Simulation summary

Al1 Ga1 O6 Sc2 [R3], neutral Sc_{Ga}, 40-atom supercell, referenced to the pure elements
functional: LAK
remark: doubtful: it includes the strain energy of another functional's geometry
defect formation enthalpy ΔH_f: -4.12 eV